hydroxylated rutile SnO2(110) with terminal OH groups at 4.7 per nm² and bridging OH groups at 4.7 per nm², C atom (in C2F3O2; bonded to 3 F and C) of the adsorbed product of the step OH* + CF3COOH → O2CCF3* + H2O, θ = 0.78 nm⁻² by r2SCAN+rVV10 (remark: the product may have lower forms) -> minimum bond distance r_min(C–F) 1.33 Å, maximum C–F bond length 1.35 Å, r(C-C) 1.55 Å, height z (z = 0 at the top heavy atom of the adsorbate-free surface) 2.2 Å